Computed values

formula  system  functional  remark  d33 [pm/V]  d31 [pm/V]  d32 [pm/V]  d15 [pm/V]  d24 [pm/V]  d33,f (clamped film, along c) [pm/V]
Pca2₁ ZrO2 with 12.5% Y on cation sites, compensated by vacancies on 3.12% of O sites  no applied stress, random alloy modelled by one Zr28Y4O62 SQS, single-domain, axis convention: 1 the longest axis, 3 parallel to P on the fluorite-referenced branch  DFT (PBEsol)  not checked against measurements; a more distorted form of the stress-free polar phase is lower  -2.0  1.3  -3.1  0.3  12.1  -2.66